Computed values

Task: estimate the r²SCAN on HSE06 geometries result for the (S_{O}–Ta_{Hf}) defect complex in monoclinic HfO2 (#14) (charge -1, spin 1, on the O site with 3 Hf at a mean 2.08 Å, about C1 symmetry, nucleus: Hf with 6 O at 2.03 to 2.26 Å and 1 S at 2.53 Å, 3.49 Å from the atom with the most spin) (remark: hardly checked against measurements for such a metal; the isotropic part lacks core polarization).
Answer: isotropic component of the ¹⁷⁷Hf hyperfine tensor 16.4 MHz and ¹⁷⁷Hf anisotropic hyperfine parameter b (A∥ = a + 2b) 0.45 MHz